When the etch step (*O)SiF3 + *Si-F → *O-*Si + SiF4(g) (SiF4 leaving, with a neighbour's F; once the site has reacted with 1 HF) on (0001)-oriented α-quartz (SiO₂) with surface fluorine at an areal density of 9.7 atoms/nm² (1.44 nm² surface cell) is calculated with r²SCAN+rVV10 (remark: charges from the smooth valence density), the QTAIM charge of the reacting O atom in the transition state is -1.62 e and the QTAIM charge of the reacting F atom in the transition state is -0.85 e.